- rock-salt lead telluride (Fm-3m), lithium-for-lead substitution (Li_Pb), 1-in-16 replacement: MACE-MPA-0 (machine-learned potential) substitutional energy -0.4 eV
- La8PtAs3Te4 (R-3m), S substituting for Te (site 1 of 2), 1 in 8: PET-OMAD-S (machine-learned potential) substitutional energy -0.7 eV
- CoNi3CuAl5 (P4mm), zinc-for-nickel substitution (Zn_Ni) (site 1 of 3), 1-in-12 replacement: SevenNet-l3i5 (machine-learned potential) substitutional energy 1.4 eV
- La4Ga2Al (R-3m), thallium-for-gallium substitution (Tl_Ga), 1-in-8 replacement: DFT-r2SCAN substitutional energy 0.2 eV
- majindeite (Mg2Mo3O8), bismuth-for-molybdenum substitution (Bi_Mo), 1-in-6 replacement: DFT (LDA) (remark: doubtful: it includes the strain energy of another functional's geometry) substitutional energy 5.7 eV
- Hf3CrAl2C2 (P3m1), nitrogen-for-carbon substitution (N_C) (next to 3 Cr and 3 Hf), 1-in-8 replacement: DFT-PBEsol substitutional energy -1.4 eV
- Sc10Ge4N3 (I4/mmm), F substituting for N (site 1 of 2), 1 in 6: DFT-HSE06 substitutional energy 1.1 eV
- γ-Nb4N3 (I4/mmm), cadmium-for-niobium substitution (Cd_Nb) (5-fold site), 1-in-20 replacement: r2SCAN+rVV10 substitutional energy 3.2 eV
- ordered Ge0.375Si0.625 (P-4m2), phosphorus-for-silicon substitution (P_Si) (next to 2 Ge and 2 Si), 1-in-20 replacement: DFT-PBEsol substitutional energy 0.3 eV
- ordered Sn0.8Ge0.2Se2 (P-3m1), vanadium-for-tin substitution (site 2 of 2), 1-in-12 replacement: r2SCAN+D3(BJ) substitutional energy -0.5 eV
- KSr2InBr6 (R3), tellurium-for-bromine substitution (Te_Br) (site 1 of 2), 1-in-18 replacement: DFT-HSE06 substitutional energy 2.4 eV
- Pt3Se4Te2 (R3), bromine-for-tellurium substitution (Br_Te) (site 2 of 2), 1-in-8 replacement: optB88-vdW (remark: doubtful: it includes the strain energy of another functional's geometry) substitutional energy 0.3 eV